Simulation summary

Q: What does DFT-r2SCAN give for HfNi2B2 in I4/mmm?
A: The mean ε2 of the transitions between bands from 800 to 2500 nm is 45.0, the mean absorption of a small sphere in water from 700 to 1350 nm is 3.9 μm² per μm³ and the mean absorption of a small sphere in water from 400 to 700 nm is 20.7 μm² per μm³.

Task: estimate the perturbation theory (r2SCAN) result for Ca5Bi6O8Cl12 in Immm.
Answer: electronic permittivity, as AMSET was given it 3.9

Q: What does G0W0 with the Bethe-Salpeter equation (from r2SCAN) give for Na2SeO4 in P21/c (remark: estimated for the indirect exciton, with the direct one at 3.60 eV)?
A: The computed optical gap by G0W0 and the Bethe-Salpeter equation is 3.50 eV.

Q: What does DFT-r2SCAN give for Zr3Fe4Si4 in Immm?
A: The width of the hyperbolic range of photon energy is 0.00 eV, the chroma C* is 3, the lightness L* is 76, the redness a* is 0.00, the yellowness b* is 3.3 and the least plasma energy over polarisations is 1.38 eV.

Q: What does DFT-PBEsol give for Y6In2O in Fm-3m?
A: The energy of formation is -1.0 eV per atom.

Q: What does DFT-r2SCAN give for CaHf2Ir3 in P4/mmm (remark: the magnetic order is undecided)?
A: The largest atomic moment is 0.08 μB, the magnetisation is 0.01 T, the size of the spin polarisation at Fermi level is 7 % and the lead of parallel spins over the best other order is 0.0 meV per magnetic atom.

Q: What does DFT-r2SCAN give for Sc3MoN4 in P2/c?
A: The density is 5.46 g/cm³, the energy above competing phases is -7 meV/atom and the cohesive energy is 6.39 eV/atom.

Task: estimate the DFT-r2SCAN result for KCuHfSe3 in Cmcm.
Answer: shear modulus 24 GPa and Young's modulus 59 GPa

Q: What does DFT-r2SCAN give for ScTi2N2 in C2/m?
A: The shear modulus is 115 GPa and the Young's modulus is 288 GPa.

Task: estimate the DFT-r2SCAN result for Sc2Ge2O7 in P21/m.
Answer: energy of formation -2.7 eV per atom

Q: What does DFT-r2SCAN give for ScCo3B2 in P6/mmm?
A: The largest atomic moment is 0.55 μB, the magnetisation is 0.00 T, the size of the spin polarisation at Fermi level is 0.00 % and the lead of parallel spins over the best other order is -12 meV per magnetic atom.

Task: estimate the DFT-r2SCAN result for ordered Mg0.25Hg0.75S in I-42m.
Answer: net moment 0.0 μB per atom

Q: What does DFT-r2SCAN give for GeSe2 in I-42d?
A: The bulk modulus is 20 GPa.

Task: estimate the DFT-r2SCAN result for ScHf3N in P3m1.
Answer: density 10.78 g/cm³, energy above competing phases 52 meV/atom, cohesive energy 6.41 eV/atom and states at Fermi level 0.48 per eV per atom

Task: estimate the r2SCAN+rVV10 result for ordered AlSb0.5As0.5 in P-4m2.
Answer: shear modulus 38 GPa and Young's modulus 95 GPa

Task: estimate the r2SCAN+rVV10 result for La2SmSi2 in P4/mbm (remark: 4f moments left out; the magnetic order is undecided).
Answer: largest atomic moment 0.13 μB, magnetisation 0.06 T and size of the spin polarisation at Fermi level 22 %